When C on Si's site next to interstitial Co in diamond cubic Si (Fd-3m) (net spin 2 μB at charge +1 and 1 μB at charge 0) is calculated with r²SCAN (remark: the pair isn't bound at some charges; one charge would lose its carrier to a band), the configuration-coordinate difference ΔQ between the q = +1 and q = 0 equilibrium geometries is 1.98 amu^½ Å and the maximum atomic displacement between charge states +1 and 0 is 0.16 angstrom.
We ran DD-r2SCAN on B on Ge's site next to a vacancy of Ge in zinc-blende SiGe (F-43m) (an ordered alloy, net spin 0 μB at charge -1 and 1 μB at charge -2, in a metastable form at charge -1) (remark: the same atoms are lower as another defect; the spin is unsure; the pair isn't bound at some charges) and found that its configuration-coordinate difference ΔQ between the q = -1 and q = -2 equilibrium geometries is 1.65 amu^½ Å and its maximum atomic displacement between charge states -1 and -2 is 0.26 angstrom.
When Ge on Si's site next to interstitial Na in alpha-quartz SiO2 (P3221) (net spin 1 μB at charge 0 and 0 μB at charge -1, in a metastable form at charge 0) is calculated with r²SCAN (remark: it has rearranged away from the named sites; one charge is never the lowest (negative U)), the configuration-coordinate difference ΔQ between the q = 0 and q = -1 equilibrium geometries is 2.92 amu^½ Å and the maximum atomic displacement between charge states 0 and -1 is 0.18 angstrom.
When the complex formed by an O monovacancy and N at the O position in monoclinic HfO₂ (on the O site with 4 Hf neighbours at a mean 2.20 Å and the O site with 4 Hf neighbours at a mean 2.20 Å, net spin 1 μB at charge 0 and 0 μB at charge -1, in a metastable form at charge 0) is calculated with DD-r2SCAN, the configuration-coordinate difference ΔQ between the q = 0 and q = -1 equilibrium geometries is 2.80 amu^½ Å and the maximum atomic displacement between charge states 0 and -1 is 0.10 angstrom.